{"compound": "gaseous Zr(NMe2)2(OH)2", "system": "name: bis(dimethylamido)dihydroxozirconium", "method": "B2GP-PLYP-D3(BJ)//ωB97X-D3(BJ)", "remark": "not checked against measurements", "IP_vert [eV]": 7.74, "AIE [eV]": 7.01}
{"compound": "gaseous VO2(OH)", "system": "name: hydroxodioxovanadium", "method": "B2GP-PLYP-D3(BJ)//ωB97X-D3(BJ)", "remark": "not checked against measurements; the double hybrid and the other functionals disagree; spin-contaminated", "IP_vert [eV]": 12.18, "AIE [eV]": 11.39}
{"compound": "gaseous Ru(acac)2", "system": "name: bis(acetylacetonato)ruthenium", "method": "PBE0-D3(BJ)//ωB97X-D3(BJ)", "remark": "not checked against measurements", "IP_vert [eV]": 6.55, "VEA [eV]": 1.00, "adiabatic electron affinity [eV]": 1.04, "negative-ion vertical detachment energy [eV]": 1.04}
{"compound": "gaseous Ga(OH2)", "system": "name: aquagallium", "method": "r²SCAN-D4//ωB97X-D3(BJ)", "remark": "not checked against measurements", "IP_vert [eV]": 5.37, "AIE [eV]": 5.27, "AEA (anion consists of loosely bound fragments) [eV]": 0.58, "VDE (fragmented anion, loosely held together) [eV]": 0.78}
{"compound": "gaseous InH2(OiPr)", "system": "name: dihydrido(isopropoxo)indium", "method": "PBE0-D3(BJ)//ωB97X-D3(BJ)", "remark": "not checked against measurements", "IP_vert [eV]": 9.16, "AIE [eV]": 8.40, "VEA [eV]": 0.21, "adiabatic electron affinity [eV]": 0.75, "negative-ion vertical detachment energy [eV]": 1.56}
{"compound": "gaseous GeF2Cl2", "system": "name: dichlorodifluorogermane", "method": "r²SCAN-D4//ωB97X-D3(BJ)", "remark": "this method's mean absolute error is over its lab check's limit", "IP_vert [eV]": 12.15}
{"compound": "gaseous Te(iPr)", "system": "name: isopropyltellurium", "method": "r²SCAN-D4//ωB97X-D3(BJ)", "remark": "not checked against measurements; a structure keeps a stray imaginary mode", "IP_vert [eV]": 8.05, "AIE [eV]": 8.02, "VEA [eV]": 1.67, "adiabatic electron affinity [eV]": 1.72}
{"compound": "gaseous W(C2Me2)(CO)4", "system": "name: (2-butyne)tetracarbonyltungsten", "method": "B2GP-PLYP-D3(BJ)//ωB97X-D3(BJ)", "remark": "not checked against measurements", "IP_vert [eV]": 7.62, "AIE [eV]": 7.44, "VEA [eV]": 0.42, "adiabatic electron affinity [eV]": 0.86, "negative-ion vertical detachment energy [eV]": 1.85}
{"compound": "gaseous P2", "system": "name: diphosphorus", "method": "CCSD(T)//ωB97X-D3(BJ)", "IP_vert [eV]": 10.68}
{"compound": "gaseous SiEt(NMe2)", "system": "name: (dimethylamido)(ethyl)silicon", "method": "CCSD(T)//ωB97X-D3(BJ)", "remark": "not checked against measurements", "IP_vert [eV]": 7.89, "AIE [eV]": 7.51}
{"compound": "gaseous MoF5Cl", "system": "name: chloropentafluoromolybdenum", "method": "ωB97M-V//ωB97X-D3(BJ)", "remark": "not checked against measurements", "IP_vert [eV]": 12.82, "AIE [eV]": 11.46, "VEA [eV]": 4.10, "adiabatic electron affinity [eV]": 4.54, "negative-ion vertical detachment energy [eV]": 4.92}
{"compound": "gaseous Pt(CO)2(PF3)", "system": "name: dicarbonyl(trifluorophosphine)platinum", "method": "B2GP-PLYP-D3(BJ)//ωB97X-D3(BJ)", "remark": "not checked against measurements", "IP_vert [eV]": 9.45, "AIE [eV]": 8.49, "VEA [eV]": 1.18, "adiabatic electron affinity [eV]": 1.48, "negative-ion vertical detachment energy [eV]": 1.64}
{"compound": "gaseous BeI2", "system": "name: beryllium diiodide", "method": "PBE0-D3(BJ)//ωB97X-D3(BJ)", "remark": "not checked against measurements", "IP_vert [eV]": 9.56, "AIE [eV]": 9.60, "adiabatic electron affinity [eV]": 0.81, "negative-ion vertical detachment energy [eV]": 1.75}
{"compound": "gaseous RhCl(OH)", "system": "name: chloro(hydroxo)rhodium", "method": "PBE0-D3(BJ)//ωB97X-D3(BJ)", "remark": "not checked against measurements", "IP_vert [eV]": 9.69, "AIE [eV]": 9.64, "VEA [eV]": 2.35, "adiabatic electron affinity [eV]": 2.48, "negative-ion vertical detachment energy [eV]": 2.67}
{"compound": "gaseous BMe(OMe)", "system": "name: methoxo(methyl)boron", "method": "r²SCAN-D4//ωB97X-D3(BJ)", "remark": "not checked against measurements", "IP_vert [eV]": 7.50, "AIE [eV]": 5.86, "adiabatic electron affinity [eV]": -0.02, "negative-ion vertical detachment energy [eV]": 0.21}
{"compound": "gaseous TaBr5", "system": "name: tantalum pentabromide", "method": "PBE0-D3(BJ)//ωB97X-D3(BJ)", "remark": "not checked against measurements", "IP_vert [eV]": 9.73, "AIE (cation rearranges) [eV]": 9.14, "VEA [eV]": 2.51, "adiabatic electron affinity [eV]": 2.71, "negative-ion vertical detachment energy [eV]": 2.87}
{"compound": "gaseous BHCl2", "system": "name: dichloroborane", "method": "B2GP-PLYP-D3(BJ)//ωB97X-D3(BJ)", "IP_vert [eV]": 11.87, "AIE [eV]": 11.28}
{"compound": "gaseous SiMe(OH)2", "system": "name: dihydroxo(methyl)silicon", "method": "ωB97M-V//ωB97X-D3(BJ)", "remark": "not checked against measurements", "IP_vert [eV]": 7.54, "AIE [eV]": 6.18, "VEA [eV]": 0.51, "adiabatic electron affinity [eV]": 1.14, "negative-ion vertical detachment energy [eV]": 1.71}
{"compound": "gaseous YEtCl2", "system": "name: dichloro(ethyl)yttrium", "method": "PBE0-D3(BJ)//ωB97X-D3(BJ)", "remark": "not checked against measurements", "IP_vert [eV]": 8.86, "AIE [eV]": 7.95, "VEA [eV]": 0.76, "adiabatic electron affinity including structural rearrangement of the anion [eV]": 1.06, "anion vertical detachment energy (after anion rearrangement) [eV]": 1.39}
{"compound": "gaseous PH2(SiMe3)", "system": "name: (trimethylsilyl)phosphine", "method": "CCSD(T)//ωB97X-D3(BJ)", "remark": "not checked against measurements", "IP_vert [eV]": 9.19, "AIE [eV]": 8.34}
{"compound": "gaseous ScMe2(OH)", "system": "name: hydroxodimethylscandium", "method": "B2GP-PLYP-D3(BJ)//ωB97X-D3(BJ)", "remark": "not checked against measurements", "IP_vert [eV]": 8.70, "AIE [eV]": 8.08, "VEA [eV]": 0.28, "adiabatic electron affinity [eV]": 0.50, "negative-ion vertical detachment energy [eV]": 0.74}
{"compound": "gaseous IrCp(NCMe)", "system": "name: (acetonitrile)(cyclopentadienyl)iridium", "method": "PBE0-D3(BJ)//ωB97X-D3(BJ)", "remark": "not checked against measurements", "IP_vert [eV]": 5.77, "AIE [eV]": 5.64, "adiabatic electron affinity [eV]": 0.87, "negative-ion vertical detachment energy [eV]": 1.46}
{"compound": "gaseous MoO2ClI", "system": "name: chloroiododioxomolybdenum", "method": "r²SCAN-D4//ωB97X-D3(BJ)", "remark": "not checked against measurements", "IP_vert [eV]": 10.29, "adiabatic electron affinity [eV]": 2.54}
{"compound": "gaseous CdI2", "system": "name: cadmium diiodide", "method": "PBE0-D3(BJ)//ωB97X-D3(BJ)", "IP_vert [eV]": 9.20}